DFT results

When the reaction O-H* + O-Si(nPr)Cl2* → (O)2Si(nPr)Cl* + HCl (later ligand exchange; following O-H* + Si(nPr)Cl3 → O-Si(nPr)Cl2* + HCl; the grafted Si is bonded to one O of the surface) on amorphous SiO2 with a surface OH concentration of 4.1 per nm² (in-plane supercell area 1.45 nm²) is calculated with r2SCAN+rVV10 (remark: one patch of a glass that a learned potential made), the qB(reacting Si, TS) is 3.04 e and the qB(reacting Cl, TS) is -0.70 e.